DFT results

- oxygen monovacancy in the near-interface region of HfO2/SiO2 on (001) Si0.75Ge0.25 under Si-matched in-plane strain, 0.7 Å into the amorphous SiO2 from interface 1, the upper (001) face of Si0.75Ge0.25 against SiO2, total charge 0, reaction: Si-Si + HF → Si-F + H-Si: RPBE (remark: one path at one site in one model; the products have a lower arrangement; not checked against measurements) relative energy of the final state (zero: separated neutral site and HF gas molecule) -1.18 eV